* ordered Sn0.75Si0.25O2 [Cmmm, no. 65]: DFT-HSE06 volume 11 Å³/atom
* Ta2O3F4 [P4/m, no. 83]: DFT-r2SCAN volume 17 Å³/atom
* ZrTi3Hg5 intermetallic [I4mm, no. 107]: DFT-PBEsol volume 19 Å³/atom
* Tl2HgS2 (thallium mercury sulfide) [P21/c, no. 14], spin-restricted: r²SCAN+rVV10 volume 28 Å³/atom